* 2H-tungsten diselenide: PBE0 calculated energy gap 2.1 eV [measured: band gap 1.16 eV (single crystal, indirect, photocurrent spectroscopy)]
* TiWZr<sub>2</sub>Se<sub>8</sub>, two-dimensional (2D) nanosheet: HSE06 hybrid DFT calculated energy gap 0.0 eV
* GaInSc<sub>2</sub>O<sub>6</sub> (P-3m1): GGA-PBEsol lattice parameter a 3.368 Å, c-axis lattice parameter 12.40 Å, density 5.049 g cm⁻³, average distance from each atom to its closest neighbor 2.062 Å
* Al<sub>2</sub>CS (R3m), -3.6% biaxial strain in the (0001) plane: GGA-PBE (remark: doubtful) m<sub>h</sub>* (harmonic average over directions) 0.516 m0
* ordered Ga<sub>0.5</sub>Al<sub>0.5</sub>P (P-4m2), +3% uniaxial strain along [100]: GGA-PBEsol (remark: doubtful) mean electronic dielectric constant ε<sub>∞</sub> 9.584
* Zn<sub>2</sub>MgS<sub>2</sub>Se (P3m1): GGA-PBE enthalpy of formation -1.0 eV per atom
* AuPSSe (R3m), at 3 GPa: GGA-PBEsol (remark: doubtful) c-axis lattice parameter 22.41 Å, average distance from each atom to its closest neighbor 2.337 Å
* ZnNiO2 (C2/m): GGA-PBEsol (remark: not the ground state) density 6.942 g cm⁻³, average distance from each atom to its closest neighbor 2.095 Å, lattice parameter a 5.162 Å, b lattice parameter 2.986 Å, c-axis lattice parameter 5.142 Å, conventional unit cell angle β 109.6 deg
* Fe<sub>3</sub>CrO<sub>6</sub> (R3), +2% biaxial strain in the (0001) plane, other dimensions held: PET-OMat-S (machine-learned potential) energy difference ΔE with respect to the unstrained lattice 11.84 meV/atom, average in-plane normal stress (+ tensile, − compressive) 8.656 GPa
* Al<sub>2</sub>YScO<sub>6</sub> (P-3m1), -3% biaxial strain in the (0001) plane: DFT-LDA m<sub>h</sub>* (harmonic average over directions) 1.188 m0
* ordered Ge<sub>0.625</sub>Si<sub>0.375</sub> (P3m1), +1% uniaxial strain along [11-20]: GW (G₀W₀@PBE) calculated E<sub>g</sub>^dir 0.749 eV
* FeRh2Ni (P-6m2), on the lattice of FeCo2Ni: GGA-PBE DOS within ~0.2 eV of E<sub>F</sub> 1.471 states/eV per atom, average Fermi velocity 2.814 10⁵ m/s, DOS spin polarization near E<sub>F</sub> 48.04 %, maximum site-projected spin moment 1.797 Bohr magnetons
* Nb<sub>4</sub>CP<sub>3</sub> (Pmmm), at 10 GPa: PW91 DOS within ~0.2 eV of E<sub>F</sub> 0.539 states/eV per atom
* β-quartz silica, +1.5% biaxial strain in the (10-10) plane, other dimensions held: PBE+D3(BJ) energy difference ΔE with respect to the unstrained lattice 5.477 meV/atom, average in-plane normal stress (+ tensile, − compressive) 4.501 GPa
* AlCo<sub>4</sub>CuSe<sub>8</sub> (F-43m), -1.5% uniaxial strain along [111]: MACE-MPA-0 (machine-learned potential) volume per atom 18 Å³ per atom
* PbMgCdSn2S5 (Fmm2), I4mm order with 0% unlike pairs: r2SCAN meta-GGA calculated energy gap 0.3 eV
* TiZrSr<sub>2</sub>O<sub>6</sub> (P4/mcc): GGA-PBE (remark: doubtful) electron effective mass 0.83 m0
* Bi<sub>2</sub>SnZn (R3m), +4.5% shear strain between [11-20] and [0001]: PET-MAD-S 1.6 (machine-learned potential) energy difference ΔE with respect to the unstrained lattice 2.811 meV/atom, τ 0.580 GPa
* gallium selenide, two-dimensional (2D) nanosheet, on the lattice of GaS: GGA-PBEsol ionization energy 5.7 eV
* CrHfN<sub>2</sub> (P-3m1): MACE-MPA-0 (machine-learned potential) polycrystalline shear modulus in the Voigt-Reuss-Hill approximation 83.95 GPa, Young's modulus (Voigt–Reuss–Hill average) 211.4 GPa, elastic tensor component C<sub>11</sub> 260.5 GPa, elastic tensor component C<sub>12</sub> 37.05 GPa, elastic tensor component C<sub>13</sub> 96.77 GPa, elastic tensor component C<sub>33</sub> 385.7 GPa
* TeSe<sub>5</sub> (C2), C2 order with 33% unlike pairs: PBE+D3(BJ) volume per atom 26 Å³ per atom
* GeSi3C3Sn (R3m): PET-OMAD-S (machine-learned potential) polycrystalline shear modulus in the Voigt-Reuss-Hill approximation 78.65 GPa, Young's modulus (Voigt–Reuss–Hill average) 198.4 GPa, elastic tensor component C<sub>11</sub> 233.7 GPa, elastic tensor component C<sub>12</sub> 79.51 GPa, elastic tensor component C<sub>13</sub> 81.88 GPa, elastic tensor component C<sub>33</sub> 300.6 GPa
* BST50 (P4/mmm), -0.75% uniaxial strain along [001]: GGA-PBE lattice parameter a 3.990 Å, c-axis lattice parameter 7.901 Å, density 5.501 g cm⁻³, average distance from each atom to its closest neighbor 2.140 Å, shortest bond length from Ba to its first coordination sphere 2.821 Å, maximum distance from Ba to its first-shell neighbors 2.850 Å
* Hf3S4Se2, sheet: DFT-LDA calculated energy gap 0.8 eV